DFT results

At the r2SCAN level, the sodium praseodymium manganese selenide NaPrMn$_{2}$Se$_{4}$ (Imma, orthorhombic) (remark: 4f moments left out) shows a net spin moment of 0.00 μ_B/atom.
According to r2SCAN, Ca3Lu4O9 (C2/m) has an atomic volume of 13.4 Å3/atom.
According to HSE06, barium pyrosulfate (C2, monoclinic) has a net spin moment of 0.00 μ_B/atom.
According to r2SCAN, the strontium europium germanide SrEuGe$_{2}$ (Amm2, orthorhombic) has a shear modulus μ of 32 GPa and a modulus of elasticity of 77 GPa.
According to HSE06, ordered Rb$_{0.5}$Na$_{2.5}$As (P3m1, trigonal) has a calculated band gap of 0.43 eV.
According to r2SCAN with spin-orbit coupling in second variation, MnTcI2Br4 (C2) has a magnetocrystalline anisotropy constant K (r2SCAN) of 0.41 MJ/m³, a magnetocrystalline anisotropy energy per magnetic atom (r2SCAN) of 0.340 meV and an orbital contribution μ$_{L}$ to the moment of the most magnetic atom in r²SCAN of 0.014 μB.
At the PBE level, the cesium thulium cadmium telluride CsTmCdTe$_{3}$ (Cmcm, orthorhombic) shows an E$_{form}$ of -1.08 eV/atom.
According to PBE, the magnesium niobium nitride Mg$_{2}$NbN$_{3}$ (C2/c, monoclinic) has a ρ$_{calc}$ of 4.83 g/cc, an energy above the convex hull of competing phases of 43 meV/atom and a cohesive energy per atom of 5.28 eV/atom.
According to r2SCAN+rVV10, Hf5BAs3 (P63/mcm) has an atomic volume of 16.7 Å3/atom.
According to r2SCAN, the barium lead copper oxide BaPbCu$_{2}$O$_{4}$ (I4mm, tetragonal) has a ρ$_{calc}$ of 7.36 g/cc, an energy above the convex hull of competing phases of 90 meV/atom, a cohesive energy per atom of 4.35 eV/atom and an electronic density of states at the Fermi level N(E$_{F}$) of 0.07 per eV per atom.
At the r2SCAN level, Mn5Co2Ga (Pmn21) shows a ρ$_{calc}$ of 7.36 g/cc and an electronic density of states at the Fermi level N(E$_{F}$) of 0.32 per eV per atom.
At the r2SCAN+rVV10 level, Sc$_{2}$CF$_{2}$ (Pmmn, orthorhombic) shows a net spin moment of 0.00 μ_B/atom.
According to r2SCAN, the Na-Pd-Tl compound Na$_{2}$Pd$_{3}$Tl (P6/mmm, hexagonal) has an E$_{form}$ of -0.21 eV/atom.
According to r2SCAN+U+rVV10, ordered WBr1.5Cl1.5 (#189) has a maximum on-site magnetic moment of 1.85 μB, a saturation magnetization of 0.00 T and an energy of the lowest non-ferromagnetic order relative to the ferromagnetic state of -350 meV per magnetic atom.
At the r2SCAN level, the Ti-Be-Ga compound Ti$_{6}$BeGa$_{2}$ (P$\bar{6}$2m, hexagonal) shows a net spin moment of 0.00 μ_B/atom.
At the PBE level, SbB$_{3}$O$_{6}$ (C2, monoclinic) shows an atomic volume of 11.9 Å3/atom.